First-principles data

With r2SCAN+rVV10, we obtain for one N2 molecule in amorphous SiO2 structure of typical density obtained via bond-switching moves (most favorable site in one cell, center to nearest glass atom 2.82 Å before insertion, shortest contact after insertion 2.89 Å for N–O, no thermal motion) (remark: the glass is a bond-switching model) a harmonic wavenumber ν̃ of the highest-frequency guest mode in a rigid glass matrix of 2500 cm^-1, a rigid-host harmonic frequency ω of guest mode 2 (in descending order of frequency) of 150 cm^-1, a 3rd highest harmonic frequency of the guest (host atoms fixed) of 130 cm^-1, a 4th highest harmonic frequency of the guest (host atoms fixed) of 110 cm^-1, a 5th highest harmonic frequency of the guest (host atoms fixed) of 100 cm^-1 and a 6th highest harmonic frequency of the guest (host atoms fixed) of 60 cm^-1.